freestanding (101)-oriented HfO₂ thin film 6 cation layers thick, cut from the ferroelectric orthorhombic Pca2_1 phase, polar axis along c, 1×2 supercell, 1 O²⁻ transferred from the negative to the positive surface per 73 Å² by HSE06 on r²SCAN+rVV10 geometries (remark: not checked against measurements; the k-mesh can miss a band edge) -> ionisation energy EI on the P+ side 7.15 eV, VBM depth below the vacuum level of the negative polar face 6.85 eV, χ (P⁺ surface) 2.09 eV, electron affinity χ of the negatively poled surface 1.78 eV, calculated E_gap (counting any surface states) 5.06 eV
freestanding (001)-oriented Hf₀.₅Zr₀.₅O₂ thin film 4 cation layers thick, cut from the ferroelectric orthorhombic Pca2_1 phase, Ps along c, interleaved Hf and Zr atomic layers, H⁺(ads) on the negative surface and OH⁻(ads) on the positive, 1 each per 26 Å² cell by r²SCAN+rVV10 (remark: not checked against measurements; sensitive to the arrangement of H; the k-mesh can miss a band edge) -> ionisation energy EI on the P+ side 6.40 eV, VBM depth below the vacuum level of the negative polar face 6.34 eV, χ (P⁺ surface) 2.67 eV, electron affinity χ of the negatively poled surface 2.62 eV, calculated E_gap (counting any surface states) 3.73 eV
M-phase (P21/c) ZrO₂ (001) film with 6 layers of metal ions and vacuum on both sides, with 1 adsorbed NH₃ per face in a 27 Å² surface unit cell by r²SCAN+rVV10 (remark: the same calculation in HSE06 missed its lab check; sensitive to the arrangement of H; the k-mesh can miss a band edge) -> ionization energy from the bulk VBM averaged over both surfaces 6.51 eV